CsO3Cl (Pmn21), +4.5% biaxial strain in the (100) plane, other dimensions held by LDA → average electron effective mass 1.41 m₀